{"compound": "cubic Y2O3", "space_group": "Ia-3", "system": "N on O's site next to N on O's site, charge +2, spin 1, about C2 symmetry, nucleus: O with 4 Y at 2.28 to 2.32 Å, 2.92 Å from the atom with the most spin, mean of 2 alike", "method": "r2SCAN on HSE06 geometries", "remark": "in a test radical the isotropic part was over 25% off the all-electron value", "¹⁷O isotropic hyperfine coupling constant [MHz]": -2.63, "anisotropic ¹⁷O hyperfine coupling constant b (A∥ = a + 2b) [MHz]": -1.58}
{"compound": "sinoite (disilicon dinitride oxide)", "system": "O–N defect pair (O_N–N_O), charge -1, spin 1/2, about C1 symmetry, nucleus: O with 2 Si at 1.62 Å, 3.5 Å from the atom with the most spin", "method": "PBEsol on HSE06 geometries", "remark": "this charge is never the stable one", "¹⁷O isotropic hyperfine coupling constant [MHz]": -7.70, "anisotropic ¹⁷O hyperfine coupling constant b (A∥ = a + 2b) [MHz]": -1.31, "e²qQ/h for ¹⁷O [MHz]": -5.14, "integrated spin magnetization in the atom's Voronoi volume [electrons]": 0.038}
{"compound": "ordered Hf0.5Zr0.5O2", "space_group": "#7", "system": "Si–Si defect pair (Si_Hf–Si_Hf), polar orthorhombic phase, Hf and Zr in alternate (001) planes, charge -1, spin 1/2, about C1 symmetry, nucleus: O with 2 Zr at 2.09 to 2.31 Å and 2 Hf at 2.18 to 2.27 Å, 3.91 Å from the atom with the most spin", "method": "PBEsol on HSE06 geometries", "remark": "this charge is never the stable one", "¹⁷O isotropic hyperfine coupling constant [MHz]": -4.13, "anisotropic ¹⁷O hyperfine coupling constant b (A∥ = a + 2b) [MHz]": -1.59, "e²qQ/h for ¹⁷O [MHz]": -1.13, "integrated spin magnetization in the atom's Voronoi volume [electrons]": 0.024}
{"compound": "alpha-alumina", "space_group": "#167", "system": "Zn–N defect pair (Zn_Al–N_O), charge -1, spin 1/2, about C1 symmetry, nucleus: O with 3 Al at 1.81 to 1.91 Å and 1 Zn at 2.19 Å, 2.67 Å from the atom with the most spin", "method": "HSE06", "¹⁷O isotropic hyperfine coupling constant [MHz]": -10.4, "anisotropic ¹⁷O hyperfine coupling constant b (A∥ = a + 2b) [MHz]": -3.99, "e²qQ/h for ¹⁷O [MHz]": 2.54, "EFG asymmetry (V_xx − V_yy)/V_zz": 0.61, "integrated spin magnetization in the atom's Voronoi volume [electrons]": 0.021, "site-projected net spin of s character (PAW sphere) [electrons]": 0.001}
{"compound": "monoclinic hafnium oxide", "space_group": "#14", "system": "Rh substituting for Hf, charge 0, spin 1/2, about C1 symmetry, nucleus: O with 1 Rh at 1.96 Å and 2 Hf at 2.07 to 2.09 Å, 1.96 Å from the atom with the most spin", "method": "HSE06", "¹⁷O isotropic hyperfine coupling constant [MHz]": -0.68, "anisotropic ¹⁷O hyperfine coupling constant b (A∥ = a + 2b) [MHz]": -3.86, "e²qQ/h for ¹⁷O [MHz]": -6.60, "EFG asymmetry (V_xx − V_yy)/V_zz": 0.48, "integrated spin magnetization in the atom's Voronoi volume [electrons]": 0.001, "site-projected net spin of p character (PAW sphere) [electrons]": -0.002}
{"compound": "monoclinic zirconia", "system": "Sc–C defect pair (Sc_Zr–C_O), charge 0, spin 1/2, on the O site with 3 Zr at a mean 2.09 Å, about C1 symmetry, nucleus: O with 4 Zr at 2.12 to 2.30 Å, 2.64 Å from the atom with the most spin", "method": "HSE06", "remark": "this charge is never the stable one", "¹⁷O isotropic hyperfine coupling constant [MHz]": -19.7, "anisotropic ¹⁷O hyperfine coupling constant b (A∥ = a + 2b) [MHz]": -4.88, "e²qQ/h for ¹⁷O [MHz]": -0.79, "EFG asymmetry (V_xx − V_yy)/V_zz": 0.57, "integrated spin magnetization in the atom's Voronoi volume [electrons]": 0.037, "site-projected net spin of s character (PAW sphere) [electrons]": 0.002}
{"compound": "alpha-quartz silica", "system": "Sn–P defect pair (Sn_Si–P_Si), charge 0, spin 1/2, about C1 symmetry, nucleus: O with 1 Si at 1.59 Å and 1 Sn at 1.96 Å, 1.96 Å from the atom with the most spin", "method": "r2SCAN on HSE06 geometries", "remark": "in a test radical the isotropic part was over 25% off the all-electron value", "¹⁷O isotropic hyperfine coupling constant [MHz]": -58.8, "anisotropic ¹⁷O hyperfine coupling constant b (A∥ = a + 2b) [MHz]": -8.71}
{"compound": "monoclinic gallium oxide", "system": "N–Ca defect pair (N_O–Ca_Ga), charge +3, spin 1/2, on the O site with 3 Ga at a mean 1.91 Å and the Ga site with 6 O at a mean 2.00 Å, about C1 symmetry, nucleus: O with 1 N at 1.36 Å and 2 Ga at 2.02 to 2.15 Å, 1.36 Å from the atom with the most spin", "method": "PBEsol on HSE06 geometries", "¹⁷O isotropic hyperfine coupling constant [MHz]": -11.1, "anisotropic ¹⁷O hyperfine coupling constant b (A∥ = a + 2b) [MHz]": -22.4, "integrated spin magnetization in the atom's Voronoi volume [electrons]": 0.128}
{"compound": "zinc oxide", "system": "K substituting for Zn, charge 0, spin 1/2, about Cs symmetry, nucleus: O with 3 Zn at 2.04 to 2.07 Å and 1 K at 2.39 Å, with the most spin", "method": "DD-PBE0 on HSE06 geometries", "¹⁷O isotropic hyperfine coupling constant [MHz]": -52.7, "anisotropic ¹⁷O hyperfine coupling constant b (A∥ = a + 2b) [MHz]": -122, "e²qQ/h for ¹⁷O [MHz]": -12.7, "integrated spin magnetization in the atom's Voronoi volume [electrons]": 0.822}
{"compound": "hexagonal lanthanum oxide", "system": "Ge–Ge defect pair (Ge_La–Ge_La), charge -1, spin 1/2, about C1 symmetry, nucleus: O with 1 Ge at 1.82 Å and 3 La at 2.51 to 2.74 Å, 1.82 Å from the atom with the most spin", "method": "HSE06", "remark": "this charge is never the stable one", "¹⁷O isotropic hyperfine coupling constant [MHz]": -51.5, "anisotropic ¹⁷O hyperfine coupling constant b (A∥ = a + 2b) [MHz]": -18.0, "e²qQ/h for ¹⁷O [MHz]": -5.36, "EFG asymmetry (V_xx − V_yy)/V_zz": 0.12, "integrated spin magnetization in the atom's Voronoi volume [electrons]": 0.107, "site-projected net spin of s character (PAW sphere) [electrons]": 0.006}
{"compound": "zircon-type hafnium silicate", "system": "Sn substituting for Hf, charge +1, spin 1/2, about C1 symmetry, nucleus: O with 1 Si at 1.66 Å and 2 Hf at 2.20 to 2.27 Å, 2.35 Å from the atom with the most spin", "method": "HSE06", "¹⁷O isotropic hyperfine coupling constant [MHz]": -47.0, "anisotropic ¹⁷O hyperfine coupling constant b (A∥ = a + 2b) [MHz]": -53.0, "e²qQ/h for ¹⁷O [MHz]": 4.08, "EFG asymmetry (V_xx − V_yy)/V_zz": 0.86, "integrated spin magnetization in the atom's Voronoi volume [electrons]": 0.319, "site-projected net spin of s character (PAW sphere) [electrons]": 0.008}
{"compound": "zircon (ZrSiO4)", "system": "N–N defect pair (N_O–N_O), charge +1, spin 1/2, about C1 symmetry, nucleus: O with 1 Si at 1.62 Å and 2 Zr at 2.09 to 2.42 Å, 2.64 Å from the atom with the most spin", "method": "PBEsol on HSE06 geometries", "remark": "a lower, rearranged state exists", "¹⁷O isotropic hyperfine coupling constant [MHz]": -0.01, "anisotropic ¹⁷O hyperfine coupling constant b (A∥ = a + 2b) [MHz]": -5.92, "e²qQ/h for ¹⁷O [MHz]": -2.78, "integrated spin magnetization in the atom's Voronoi volume [electrons]": 0.037}